Q: What does r2SCAN on r2SCAN+rVV10 geometries give for an N atom (bonded to 2 C and Si) of intact adsorbed (di-sec-butylamino)silane on adsorbate-free Cu(111) (surface concentration Γ = 1.14 nm⁻²)?
A: The N Bader charge (ground state) is -1.50 e, the QTAIM charge of N in the presence of the core hole, including the hole's charge is -1.31 e and the adsorbate Bader electron gain in the core-hole state (overstates charge transfer) is 0.61.

Task: estimate the r2SCAN on r2SCAN+rVV10 geometries result for a surface N atom (bonded to 3 Ga, and to Si of the adsorbate; level with the adsorbate-free surface's top heavy atom) beside reacted SiH4 (split into SiH3 (on N) and H (on Ga)) on bare (10-10) face of GaN (surface concentration Γ = 1.01 nm⁻²) (remark: other products may be lower).
Answer: N Bader charge (ground state) -1.89 e and QTAIM charge of N in the presence of the core hole, including the hole's charge -1.51 e